K2HgSnSe4 (I-42m); strained cells' levels (r²SCAN, without spin-orbit coupling); electrons' deformation potential 1.6 eV
Zn2TeS (Cm); strained cells' levels (r²SCAN, without spin-orbit coupling); electrons' deformation potential 5.9 eV
Sr2Bi2Te5 (P-3m1); strained cells' levels (r²SCAN, without spin-orbit coupling); electrons' deformation potential 3.2 eV
Zn2GeS4 (I-4), temperature: 300, bands: hse06, carriers: electrons, doping: 19; strained cells' levels (r²SCAN, without spin-orbit coupling); electrons' deformation potential 4.6 eV
LiAgGa2S4 (I-4); strained cells' levels (r²SCAN, without spin-orbit coupling); electrons' deformation potential 4.7 eV
wurtz-stannite Ag2CdGeS4, temperature: 600, bands: hse06, carriers: electrons, doping: 19; strained cells' levels (r²SCAN, without spin-orbit coupling); electrons' deformation potential 4.9 eV
Bi2Te2Se (R-3m), temperature: 600, bands: hse06, carriers: electrons, doping: 19; strained cells' levels (r²SCAN, without spin-orbit coupling); electrons' deformation potential 5.0 eV
ZnIn2SnP4 (I-42m); strained cells' levels (r²SCAN, without spin-orbit coupling); electrons' deformation potential 6.0 eV
clinopyroxene MgGeO3 (C2/c); strained cells' levels (r²SCAN, without spin-orbit coupling); electrons' deformation potential 3.4 eV
ScGaTe3 (Cmc2_1); strained cells' levels (r²SCAN, without spin-orbit coupling); electrons' deformation potential 1.4 eV
ZrSnTe4 (Cmc2_1); strained cells' levels (r²SCAN, without spin-orbit coupling); electrons' deformation potential 1.3 eV
CuGaSiSe4 (I-4); strained cells' levels (r²SCAN, without spin-orbit coupling); electrons' deformation potential 5.6 eV
CaAl2P2 (P63/mmc); strained cells' levels (r²SCAN, without spin-orbit coupling); electrons' deformation potential 4.0 eV
chalcopyrite CdSiAs2; strained cells' levels (r²SCAN, without spin-orbit coupling); electrons' deformation potential 8.0 eV
ZrSnO4 (Cmmm); strained cells' levels (r²SCAN, without spin-orbit coupling); electrons' deformation potential 5.0 eV
BeCdSn2P4 (I-4); strained cells' levels (r²SCAN, without spin-orbit coupling); electrons' deformation potential 2.8 eV
Ag2GaAlSe2S2 (C2); strained cells' levels (r²SCAN, without spin-orbit coupling); electrons' deformation potential 5.3 eV
GaAlSb2 (R3m); strained cells' levels (r²SCAN, without spin-orbit coupling); electrons' deformation potential 5.4 eV
MgZn3Te4 (I-42m); strained cells' levels (r²SCAN, without spin-orbit coupling); electrons' deformation potential 5.5 eV
Li2SnSe3 (Cc); strained cells' levels (r²SCAN, without spin-orbit coupling); electrons' deformation potential 2.0 eV
InSiTe3 (P-31m); strained cells' levels (r²SCAN, without spin-orbit coupling); electrons' deformation potential 1.4 eV
BiInS3 (P2_1/m), temperature: 600, bands: hse06, carriers: electrons, doping: 19; strained cells' levels (r²SCAN, without spin-orbit coupling); electrons' deformation potential 3.0 eV
alpha-HgS; strained cells' levels (r²SCAN, without spin-orbit coupling); electrons' deformation potential 1.8 eV
Sn2SeS (Pmc2_1), temperature: 600, bands: hse06, carriers: electrons, doping: 19; strained cells' levels (r²SCAN, without spin-orbit coupling); electrons' deformation potential 2.3 eV
Cu2Ga2TeSe3 (C2); strained cells' levels (r²SCAN, without spin-orbit coupling); electrons' deformation potential 6.4 eV
Cu2S (P43212); strained cells' levels (r²SCAN, without spin-orbit coupling); electrons' deformation potential 5.9 eV
MgZn4Te5 (I-4), temperature: 900, bands: hse06, carriers: electrons, doping: 19; strained cells' levels (r²SCAN, without spin-orbit coupling); electrons' deformation potential 6.6 eV
1T-HfS2; strained cells' levels (r²SCAN, without spin-orbit coupling); electrons' deformation potential 3.5 eV
Cu2SiSe2S (Cmc2_1); strained cells' levels (r²SCAN, without spin-orbit coupling); electrons' deformation potential 6.2 eV
BiCuTe2 (Pnma); strained cells' levels (r²SCAN, without spin-orbit coupling); electrons' deformation potential 1.5 eV
Cd5Te4S (I-4), temperature: 600, bands: hse06, carriers: electrons, doping: 19; strained cells' levels (r²SCAN, without spin-orbit coupling); electrons' deformation potential 4.7 eV
InGa7N8 (Cm); strained cells' levels (r²SCAN, without spin-orbit coupling); electrons' deformation potential 5.9 eV